First-principles data

Task: estimate the r2SCAN+rVV10//rev-vdW-DF2 result for the reaction HCOOH* → CHOH* + O* on Ru(10-15) precovered with 8.9 O per nm² (1.35 nm² cell) (remark: the same calculation in rev-vdW-DF2 missed its lab check on clean surfaces' barriers; the layer rearranges into a higher form than its reference, and a lower one may exist; the barrier may be too high, as the path starts above the reactants' lowest state; the search may have missed a lower arrangement of the layer).
Answer: reverse activation energy relative to the separately adsorbed products 1.01 eV

Task: estimate the rev-vdW-DF2 result for the formation of OOH* and H* from H2O2* on the Ir(111) slab with EtCp preadsorbed at a surface density of 1.9 nm⁻² (simulation cell of 1.61 nm² in the surface plane) (remark: this method missed its lab check on clean surfaces' barriers; an adsorbed state may be short-lived).
Answer: reverse activation energy relative to the separately adsorbed products 0.44 eV